Simulation summary

compound & symmetry & system & theory & remark & result \\
\hline
Co$_{2}$InAg$_{3}$Cu$_{4}$ & Amm2, #38 & - & MACE-MPA-0 (machine-learned potential) & - & maximum phonon frequency at Γ (simulation cell) 206.5 cm^-1 \\
Sr$_{2}$RuH$_{6}$(110) & Fm$\bar{3}$m, #225 & 5.3-Å-thick slab & TM & doubtful: it includes the strain energy of another functional's geometry & specific surface energy 0.81 J m-2 \\